| Formula | Space group | Method | Result |
|---|---|---|---|
| Sc2SbSe | R-3m | r2SCAN | N_3d(EF) of Sc in states/(eV·Sc atom) 0.84; N_5s(EF) of Sb in states/(eV·Sb atom) 0.004; N_5p(EF) of Sb in states/(eV·Sb atom) 0.10; N_4p(EF) of Se in states/(eV·Se atom) 0.054 |
| La2Ni3AgAs4 | P-4m2 | r2SCAN | average QTAIM atomic volume of La 20.9 Å³; average QTAIM atomic volume of Ni 13.6 Å³; average QTAIM atomic volume of Ag 17.6 Å³; average QTAIM atomic volume of As 20.2 Å³ |